First-principles data

Calculations on the Σ9 (111)/(-1-15)[1-10] asymmetric tilt grain boundary in CsCl-type RuAl with r2SCAN yield a radius of the largest interstitial hole, to the nearest nucleus of 2.04 Å.
Calculations on the Σ43 (335)[1-10] symmetric tilt grain boundary in fcc Ag with r2SCAN (remark: a lower structure may exist; may depend on the cell's size) yield a radius of the largest interstitial hole, to the nearest nucleus of 2.22 Å.
Calculations on the Σ = 29 [001] (520) symmetrical tilt boundary of f.c.c. iridium with r2SCAN yield a radius of the largest interstitial hole, to the nearest nucleus of 2.22 Å.
With r2SCAN, we obtain for the asymmetric 26.5° grain boundary (7 -12 4)/(-13 -6 2) (Σ19) in L12 Al3Sc (remark: a lower structure may exist; may depend on the cell's size) a radius of the largest interstitial hole, to the nearest nucleus of 2.31 Å.
With r2SCAN, we obtain for the (113)[1-10] symmetric tilt grain boundary in C11b MoSi2 a radius of the largest interstitial hole, to the nearest nucleus of 2.15 Å.
With r2SCAN, we obtain for the Σ21 (4-21)[11-2] symmetric tilt grain boundary in bcc Ta a radius of the largest interstitial hole, to the nearest nucleus of 2.29 Å.
Calculations on a Σ17 symmetric tilt grain boundary with boundary plane (334) and tilt axis [1-10] in IrAl (CsCl structure) with r2SCAN yield a radius of the largest interstitial hole, to the nearest nucleus of 2.20 Å.
With r2SCAN, we obtain for the Σ9 (221)[1-10] symmetric tilt grain boundary in diamond-cubic C a radius of the largest interstitial hole, to the nearest nucleus of 1.73 Å.
Calculations on the asymmetric 76° grain boundary (-1 -5 2)/(-1 1 0) in C49 ZrSi2 with r2SCAN yield a radius of the largest interstitial hole, to the nearest nucleus of 2.47 Å.
With r2SCAN, we obtain for the Σ5 (210)[001] symmetric tilt grain boundary in fluorite CoSi2 (remark: may include another fault beside the boundary; a lower structure may exist) a radius of the largest interstitial hole, to the nearest nucleus of 2.45 Å.
Calculations on the Σ = 99 (557) symmetric [1-10] tilt boundary in fcc Cu with r2SCAN (remark: a lower structure may exist; may depend on the cell's size) yield a radius of the largest interstitial hole, to the nearest nucleus of 1.91 Å.
Calculations on the (11-24) TB in WC-type MoP with r2SCAN yield a radius of the largest interstitial hole, to the nearest nucleus of 2.12 Å.
Calculations on the Σ3 (112)[1-10] symmetric tilt grain boundary in fcc Al with r2SCAN yield a radius of the largest interstitial hole, to the nearest nucleus of 2.20 Å.
With r2SCAN, we obtain for the asymmetric 50.1° grain boundary (2 -3 0)/(-2 8 -7) (Σ39) in L12 Ni3Si a radius of the largest interstitial hole, to the nearest nucleus of 1.96 Å.
With r2SCAN, we obtain for the Σ19 (331)[1-10] symmetric tilt grain boundary in rock-salt ZrN a radius of the largest interstitial hole, to the nearest nucleus of 2.19 Å.
With r2SCAN, we obtain for the Σ19 (116)[1-10] symmetric tilt grain boundary in diamond-cubic Si (remark: a lower structure may exist; may depend on the cell's size) a radius of the largest interstitial hole, to the nearest nucleus of 2.79 Å.
Calculations on the 33° asymmetric boundary in hcp ruthenium where an (-1 -4 5 14) plane meets an (-1 -5 6 13) plane with r2SCAN yield a radius of the largest interstitial hole, to the nearest nucleus of 2.21 Å.
With r2SCAN, we obtain for the Σ35 (513)[11-2] symmetric tilt grain boundary in bcc W a radius of the largest interstitial hole, to the nearest nucleus of 2.24 Å.
Calculations on the asymmetric 48.9° grain boundary (1 -4 0)/(-10 -2 7) (Σ51) in CsCl-type OsAl with r2SCAN (remark: a lower structure may exist) yield a radius of the largest interstitial hole, to the nearest nucleus of 2.27 Å.
Calculations on the Σ15 (5-12)[11-2] symmetric tilt grain boundary in CsCl-type NiAl with r2SCAN yield a radius of the largest interstitial hole, to the nearest nucleus of 2.07 Å.
With r2SCAN, we obtain for the (22-41) TB in WC-type TaN a radius of the largest interstitial hole, to the nearest nucleus of 2.12 Å.
With r2SCAN, we obtain for the (10-14)[1-210] symmetric tilt grain boundary in hcp Re a radius of the largest interstitial hole, to the nearest nucleus of 2.10 Å.
With r2SCAN, we obtain for the (334)[1-10] STGB in β-Sn (remark: r2SCAN puts another bulk phase lower; a lower structure may exist; the boundary is a wide layer) a radius of the largest interstitial hole, to the nearest nucleus of 2.88 Å.
With r2SCAN, we obtain for the Σ5 (210)[001] symmetric tilt grain boundary in diamond-cubic Ge a radius of the largest interstitial hole, to the nearest nucleus of 2.64 Å.